Crystal & Case & Functional & Remark & (0/-1) charge transition level above the VBM of 4H-SiC [eV] \\
\hline
interstitial C near the interface of SiO2 on the polar faces of 4H-SiC & 4.5 Å into the amorphous SiO2 from interface 2, the C face, (000-1), of 4H-SiC against SiO2, bonded to 1 O + 1 Si at charge +2, bonded to 1 O + 2 Si at charge -2 & HISS & one site in one model; includes a wider rearrangement of the stack; its rebonding leaves an atom further out short of a bond; involves a charge that breaks a bond of the interface's own; not converged with the cell's size; the same calculation in HSE06 missed its lab check & 3.26 \\